DFT results

crystal & space group & case & functional & remark & lattice thermal conductivity at 300 K (with only the defect's mass change) [W/(m K)] \\
\hline
wurtzite BeO & P63mc & Cl on O's site, charge +1, no free-carrier scattering, 1e20 defects/cm³, averaged over directions & r2SCAN + T-matrix and Boltzmann transport & this method missed its lab check on dopants that give free carriers & 238 \\